DFT results

α-quartz O2Si, chromium-on-silicon substitution, Q = 0, S = 1, ~C2; hybrid DFT (HSE06); total chromium spin population: 1.81 electrons; total oxygen spin population: 0.17 electrons; total silicon spin population: 0.02 electrons
hydrogen-terminated germanium (100)-(2×1) with one hydrogen atom at each end of every dimer, band of the skeletal bend at N bonded to two C and Hf (mixed with the skeletal bend at Hf bonded to Ge and three N; the 2nd highest in wavenumber of 3 such; one mode per cell) at the reacting site after the step Ge-H* + Hf(NEtMe)4 → Ge-Hf(NEtMe)3* + HNEtMe, computational cell 1.3 nm² in area; DFT (PBEsol) (remark: not checked against measurements; the product may have lower forms); surface-normal component of the infrared intensity per cell: 0.9 km/mol
reaction 3 RhSi(s) + RhH(PF3)4(g) → 4/3 Rh2P(s) + 4/3 RhP2(s) + 3 SiF4(g) + 1/2 H2(g); r²SCAN+rVV10//rev-vdW-DF2 (remark: this method missed its lab check, putting depositions too far uphill); electronic contribution to the reaction energy: -9.44 eV; ΔG at 200 °C with each gas at 1 bar: -10.93 eV; ΔG at 300 °C with each gas at 1 bar: -11.20 eV; ΔG at 400 °C with each gas at 1 bar: -11.48 eV
chlorine-transfer step Cp2ScCl* + Al(CH3)2* → Cp2Sc* + Al(CH3)2Cl* on Al3Sc(111) with Al/Sc termination; rev-vdW-DF2 (remark: this method puts whole depositions too far uphill); ΔE of reaction with adsorbates at infinite separation: 0.15 eV